First-principles data

| compound | symmetry | system | functional | remark | result | measured |
|---|---|---|---|---|---|---|
| substitutional Bi on the Se site in freestanding 2H-MoSe2 monolayer | - | - | HSE06 | a charge is only barely stable; such values missed their lab check | (+/0) level relative to the valence band maximum 0.04 eV; (+/0) level's depth below the conduction band minimum 1.94 eV; (+1/0) charge transition level relative to the vacuum level -5.68 eV | - |
| 4H-SiC | - | potassium at the carbon position, substitutional site 2b, coordination number 4 with Si ligands, mean bond length at the site 1.88 Å | HSE06 | the host's gap may be too narrow | (-/2-) level relative to the valence band maximum 2.78 eV; (-/2-) level's depth below the conduction band minimum 0.36 eV | - |
| corundum (Al2O3) | - | hafnium at the aluminum position, net magnetization 0 μB (q = +1), 1 μB (q = 0) | DD-r2SCAN | - | (+/0) level relative to the valence band maximum 7.79 eV; (+/0) level's depth below the conduction band minimum 2.36 eV | - |
| monoclinic HfO2 | P21/c | Ta on Hf's site | DD-RSH-CAM | spin-orbit coupling matters here, and is left out; less sure for a partly filled d or f shell; a charge may not be stable; this method missed its lab check | (-/3-) level relative to the valence band maximum 6.76 eV; (-/3-) level's depth below the conduction band minimum 0.02 eV | - |
| diamond cubic Si | - | tantalum substitutional, net magnetization 0 μB (q = +1), 1 μB (q = 0) | HISS | this method missed its lab check | (+/0) level relative to the valence band maximum 0.29 eV; (+/0) level's depth below the conduction band minimum 1.13 eV | Si (Fd-3m): defect level above the valence band 0.58 eV (for Ta, donor), defect level below the conduction band 0.43 eV (for Ta, donor) |
| MgAl2O4 spinel | Fd-3m | interstitial Cu | r2SCAN with HSE06 band edges | a lower state may be missing; less sure for a partly filled d or f shell; an unsure finite-size correction; the host's gap may be too narrow | (3+/2+) level relative to the valence band maximum 0.85 eV; (3+/2+) level's depth below the conduction band minimum 6.34 eV | - |
| hexagonal La2O3 | - | oxygen-site vacancy, 6-coordinate O site, mean O–La bond length 2.73 Å, spin-only moments 1 μB (charge +1) and 0 μB (charge 0) | r2SCAN | this method missed its lab check | (+/0) level relative to the valence band maximum 3.49 eV; (+/0) level's depth below the conduction band minimum 0.74 eV | - |
| an adatom of Si on free-standing monolayer 2H-MoTe2 | - | - | rev-vdW-DF2 | the same atoms are lower as another defect; such values missed their lab check | (0/-) level relative to the valence band maximum 1.40 eV; (0/-) level's depth below the conduction band minimum -0.29 eV; (0/-1) charge transition level relative to the vacuum level -3.68 eV; (-/2-) level relative to the valence band maximum 1.75 eV; (-/2-) level's depth below the conduction band minimum -0.64 eV; (-1/-2) charge transition level relative to the vacuum level -3.33 eV | - |